First-principles data

| formula | space group | case | method | relative energy vs. the C2/m ordering with 56% heteroatomic pairs [meV atom⁻¹] |
|---|---|---|---|---|
| BiSbSeTe₂ | C2/m, No. 12 | C2/m-ordered, unlike-pair fraction 67% | PBE+D3 | 0.521 |